Simulation summary

## gaseous Cu(CO), name: carbonylcopper
B2GP-PLYP-D3(BJ)//ωB97X-D3(BJ) results
remark: not checked against measurements
IP_vert: 6.82 eV
ionization energy (adiabatic): 6.56 eV
EA_v: 0.61 eV

## Si(100)-(2×1), with one H on each dimer atom, reaction Si-H* + Mo(PhEt)2 → Si-Mo(PhEt)(PhEt·H)* (Mo(PhEt)2 = bis(ethylbenzene)molybdenum), 1.18 nm² cell
r2SCAN+rVV10 results
remark: this method missed its lab check on barriers; a lower path may exist; a structure isn't fully relaxed; crowded by its periodic images; the saddle may be that of another motion
ΔE‡ relative to the separated reactants: 0.75 eV

## first intermediate in the aqueous cleavage of the Si-N bond of Si(OSi(OH)3)(OH)2-NHSiH3 (a cluster model of nitride with silica on it) by acid hydrolysis with H3O⁺, 3 further explicit waters, etchant at 1 mol/L, associative path; at this point: adduct
B3LYP-D4/C-PCM results
d(Si–N) for the bond to the leaving group: 1.947 Å

## monoclinic hafnium oxide (P21/c), Rh atom occupying a Hf lattice site (Rh_{Hf}), charge -1, atom: O with 3 Hf at 2.14 to 2.26 Å and 1 Rh at 2.23 Å, 2.2 Å from the defect
DFT (r2SCAN) results
ground-state partial charge on oxygen from Bader analysis: -1.28 e
O Bader charge variation ΔQ with respect to the perfect lattice: 0.07 e

## hydroxylated alpha-Al2O3 (0001) carrying 15.3 × 10¹⁴ bridging OH/cm², band of the bend of OH bonded to two Al (the 3rd highest in wavenumber of 3 such; one mode per cell) at the reacting site before the step O-H* + SiMe2(NMe2)2 → O-SiMe2(NMe2)* + HNMe2, 1.4 nm² supercell
rev-vdW-DF2 results
remark: not checked against measurements; less sure, as it couples to atoms that were held
IR band intensity per simulation cell (electric field along the surface normal): 5.9 km/mol

## TiN(111) with 1 ML NH on the next N sites and adsorbed TiCl4, non-dissociative adsorption, θ = 1.08 nm⁻²
rev-vdW-DF2 results
remark: not checked against measurements; an idealized termination
E_slab+ads − E_slab − E_ads,free: -0.91 eV

## gamma-MoC (P-6m2), r2SCAN structure
r2SCAN + Boltzmann transport with a constant mean free path results
remark: this method missed its lab check
nH(295 K) from the magnitude of the mean Hall coefficient: 1.35 ×10²² cm⁻³
Hall mobility μH at 295 K per nanometer of mean free path: 2.68 cm² V⁻¹ s⁻¹

## polar orthorhombic (Pca21) Hf0.5Zr0.5O2 with Mg on 3.12% of the cation sites and compensating vacancies on 1.56% of the O sites, clamped to the polar phase's (001) plane at -3% biaxial strain, in its own lowest orientation, one quasi-random Zr16Hf15MgO63 cell
DFT-LDA results
remark: not checked against measurements
minimum pseudocubic lattice parameter: 4.846 Å
bpc (apc ≤ bpc ≤ cpc): 5.032 Å
long-axis lattice parameter of the pseudocubic cell: 5.252 Å

## amorphous In-Ga-Zn oxide (In:Ga:Zn = 1:1:2), Zn atom (bonded to 4 O at 1.91 to 2.02 Å), defect-free, quenched sample 1
DFT (r2SCAN) results
remark: such values missed their lab check; a learned potential made the glass; the sign means little, as η is near 1
⁶⁷Zn C_Q: -22.6 MHz
EFG asymmetry parameter η: 0.99

## rhodium (Rh) (Fm-3m), free-standing (111) nanofilm (thickness 1.1 nm), 5 monolayers
DFT (r2SCAN) results
remark: magnetic here, unlike the bulk, perhaps spuriously; functionals differ widely on its moments
largest atomic moment, m_max: 0.29 μ_B
lowest site magnetic moment (largest moment taken as positive): -0.29 μ_B
Σμ_i over all atoms in the 5-atom cell: 0.00 μ_B

## clean Si(001)-2×1, reaction SiH3CH3(g) → SiH2CH3* + H* (dissociative adsorption; SiH2CH3 goes to the Sb atom and H to the Si atom) at the two atoms of one dimer (bare Si and bare Sb), 2.36 nm² cell
transition-state theory on r2SCAN+rVV10 results
remark: this method missed its lab check on barriers
log₁₀ of the rate of crossing the barrier from the gas, per free site, in s⁻¹, at p = 1 Torr and T = 400 °C: -0.6
log₁₀ of the rate of crossing the barrier from the gas, per free site, in s⁻¹, at p = 1 Torr and T = 600 °C: 0.1
log₁₀ of the rate of crossing the barrier from the gas, per free site, in s⁻¹, at p = 1 Torr and T = 800 °C: 0.5
log₁₀ of the rate of crossing the barrier from the gas, per free site, in s⁻¹, at p = 1 Torr and T = 1000 °C: 0.9
common logarithm of the rate constant in s⁻¹ for the adsorbed reactant to cross the barrier at 400 °C: 7.1
common logarithm of the rate constant in s⁻¹ for the adsorbed reactant to cross the barrier at 600 °C: 8.3

## gas-phase dipolar dissociation e⁻ + AlH(OH2) → AlH⁻ + H2O⁺ + e⁻
PBE0-D3(BJ)//ωB97X-D3(BJ) results
remark: not checked against measurements; a structure keeps a stray imaginary mode
thermodynamic energy threshold E_thr at 0 K: 12.48 eV

## clean ruthenium (0001) surface, reaction Ru(chd)(CO)3 → C9H7O3Ru* + H* (by C-H scission; Ru(chd)(CO)3 = tricarbonyl(1,3-cyclohexadiene)ruthenium) at a full inhibitor layer of (dimethylamino)trimethylsilane (bound by SiMe3(NMe2) → SiC5H14N* + ½ H2; 1.9 per nm²), 1.57 nm² supercell, gas pressure 10 Pa
transition-state theory on optB88-vdW//r2SCAN+rVV10 results
remark: not checked against measurements; from a constrained structure, not a true saddle; the inhibitors move aside, over an unknown barrier; the top may be a constrained point on the way into the layer; with estimated vibrations
log10(net TOF / s⁻¹) at 150 °C, without competing reactions: -8.7
log10(net TOF / s⁻¹) at 250 °C, without competing reactions: -7.4
log10(net TOF / s⁻¹) at 350 °C, without competing reactions: -6.5

## hafnium (Hf) (P63/mmc), Ta substituting for Hf at the I2 intrinsic stacking fault on (0001)
RPBE on r2SCAN geometries results
remark: not checked against measurements
E_seg at the site nearest the fault plane, negative for binding: -0.155 eV

## cubic Sc2O3 (Ia-3), F on O's site, in its lowest form at each charge
hybrid DFT (HSE06) results
remark: not checked against measurements
defect relaxation volume for q = 0: 3.8 Å3

## Sc2C3 (I-43d)
RPBE//rev-vdW-DF2 results
remark: not checked against measurements; has imaginary modes
formation energy: -0.25 eV per atom

## interstitial O in amorphous InGaZnO4, at a site where it rests at charge 0 as a peroxide ion, with O bonded to Ga at 1.99 Å, Zn at 2.06 Å, In at 2.30 Å, and O bonded to Zn at 1.99 Å, Zn at 2.20 Å
hybrid DFT (HSE06) results
remark: a learned potential made the glass; not checked against measurements, and a related check on crystals missed; a single hole may be bound too weakly; one site in one model
(0/1−) charge transition level below the CBM: 1.05 eV
(1−/2−) charge transition level below the CBM: 1.58 eV
(0/1−) charge transition level above the VBM: 1.34 eV
(1−/2−) charge transition level above the VBM: 0.80 eV

## gaseous ZnMe(iPr), name: isopropyl(methyl)zinc
binary-encounter-Bethe (BEB) theory on Hartree-Fock orbitals with an ωB97M-V threshold results
remark: not checked against measurements
Maxwellian EII rate coefficient at kT_e = 2 eV: 4.1e-16 m³/s
Maxwellian EII rate coefficient at kT_e = 3 eV: 3e-15 m³/s
Maxwellian EII rate coefficient at kT_e = 5 eV: 1.9e-14 m³/s
Maxwellian EII rate coefficient at kT_e = 10 eV: 9.8e-14 m³/s

## single gas-phase pair of neutral As and Y atoms, for the lowest state found, signed by the polarity of the yttrium end
scalar-relativistic r2SCAN results
dipole moment at a separation of 1.3 Å: 1.51 D
dipole moment at a separation of 1.4 Å: 1.77 D
dipole moment at a separation of 1.5 Å: 0.00 D
dipole moment at a separation of 1.6 Å: 1.10 D
dipole moment at a separation of 1.8 Å: 2.70 D
dipole moment at a separation of 2 Å: 5.21 D

## amorphous GaZnO_x (Ga/Zn = 5/1), O atom (bonded to 2 Ga and 1 Zn; 3.69 Å from the defect) at an O vacancy holding one H (charge -1; as H on metal; the missing O was bonded to 3 Ga; nearest metals Ga at 1.5 Å, Ga at 1.7 Å, Ga at 1.9 Å, Ga at 3.3 Å and Ga at 3.5 Å)
DFT (r2SCAN) results
remark: such values missed their lab check; a learned potential made the glass; metals trap two of the electrons, and in HSE06 such forms are almost never as stable as charge +1
nuclear quadrupole coupling constant C_Q of ¹⁷O: 5.97 MHz
EFG asymmetry parameter η: 0.25

## W(110) with 0.9 F per nm² on its terrace, etch step *WO2F + *F → WO2F2(g) (the W is an adatom, and takes F from the terrace), 1.13 nm² cell
rev-vdW-DF2//r2SCAN+rVV10 results
remark: not checked against measurements
energy change of reaction through to fully separated products: 3.81 eV
ΔEr for forming the adsorbed products, before they desorb: 0.57 eV
desorption energy of the gaseous reaction product: 3.24 eV
energy of reaction forming the adsorbed product, lowest-energy structure found: 0.14 eV
negative of the adsorption energy of the gaseous product in its most stable adsorbed form found: 3.67 eV

## one Al atom on a perfect, vacancy-free 1T-ZrS2 ML sheet (freestanding), where the atom settles on the sheet
r2SCAN+rVV10 results
remark: this method missed its lab check
out-of-plane distance from the centre plane of the sheet: 2.59 Å

## NbCp(CO)3 adsorbed on Si-terminated NbSi2(10-12)
rev-vdW-DF2 results
remark: the surface itself rearranges
net Bader charge of the adsorbate: -0.65 e
change in work function due to adsorption of one adsorbate per 2.05 nm²: -0.53 eV
upper end of the adsorbate's harmonic vibrational spectrum: 3158 1/cm

## isolated slab with 6 metal-atom layers built from bulk P42/nmc Hf0.5Zr0.5O2 in the (110) orientation, indexing cell: 3.6 × 3.6 × 5.2 Å, cation order: alternating Hf/Zr planes, H2O coverage: 2 per 26 Å² cell on each face
r2SCAN+rVV10 results
remark: not checked against measurements; it may have no barrier to the lower form; only metastable
energy measured from the monoclinic (P21/c) bulk and a reservoir of free H2O at 0 K: 29.9 meV per cation
ΔE above the lowest-energy configuration found for the same film: 5 meV per cation

## hydroxylated anatase TiO2(001) surface (4.7 terminal OH/nm²), O atom (in ClMoO2; bonded to Mo; accepting an H bond from O) of the adsorbed product of the step O-H* + MoO2Cl2 → O-MoO2Cl* + HCl, surface coverage 0.78 nm⁻²
PBEsol ΔSCF on r2SCAN+rVV10 geometries results
remark: its lab check passed, but had no case like this; the real surface's full reconstruction is left out; the product may have lower forms
O 1s BE (vs. E_vac of the adsorbate-free surface, one-point calibration to experiment): 537.01 eV
O 1s chemical shift referenced to the substrate's own O 1s line: 1.32 eV

## the reaction cyclo[C(CH2CH3)CH2CH2CHCHCH]* → cyclo[C(CH2CH3)CH2CHCHCHCH]* + H* on Mo(111)
optB88-vdW//rev-vdW-DF2 results
remark: the same calculation in rev-vdW-DF2 missed its lab check
activation energy (Ea) relative to the adsorbed reactant state: 0.35 eV
transition-state energy relative to the gas-phase reactant: -2.12 eV

## oxygen vacancy in 5:1:3 amorphous In-Ga-Zn oxide (In:Ga:Zn cation ratio), simulation cell of 168 atoms, sample ID 4
DFT (r2SCAN) results
remark: a learned potential made the glass; not checked against measurements; the RPA puts such levels lower in energy; corrected for the glass's own relaxation
E_CBM − ε(+2/0), each charge state in its own ground-state site: -0.71 eV

## SiClOH* → OH* + SiCl* on Ru/Si-terminated RuSi(110) with the CsCl structure
optB88-vdW//rev-vdW-DF2 results
remark: not checked against measurements
reaction energy with each species adsorbed separately: 0.71 eV

## single gas-phase pair of neutral Mo and Pt atoms, lowest state found, head-on (180° c.m. scattering), c.m. energies
scalar-relativistic r2SCAN results
remark: not checked against measurements
internuclear separation at closest approach for E = 300 eV: 0.959 Å
internuclear separation at closest approach for E = 1000 eV: 0.728 Å
internuclear separation at closest approach for E = 3000 eV: 0.533 Å

## Pt(111)/wz-AlN(0001)/Pt(111) heterostructure under short-circuit conditions, 8 cation planes thick, fcc Pt strained to fit the film, abrupt single-domain model, at the interface that the polarization points toward
r2SCAN+rVV10 results
remark: not checked against measurements; an electrode reconstructed
2D density of Al(film)···Pt(electrode) close contacts: 24.0 per nm²
shortest Al(film)–Pt(electrode) distance: 2.49 Å
avg. contact length, film Al to electrode Pt: 2.74 Å

## gas-phase dissociative ionization e⁻ + Rh(acac)(cod) → Rh(cod)⁺ + acac + 2 e⁻, acac: acetylacetonato, cod: 1,5-cyclooctadiene
r2SCAN-D4//ωB97X-D3(BJ) results
remark: not checked against measurements
thermodynamic energy threshold E_thr at 0 K: 10.33 eV

## the gas-phase dissociative electron attachment e⁻ + AlH3(NCMe) → AlH2(NCMe)⁻ + H, NCMe: acetonitrile
B2GP-PLYP-D3(BJ)//ωB97X-D3(BJ) results
remark: not checked against measurements
thermodynamic energy threshold E_thr at 0 K: 2.66 eV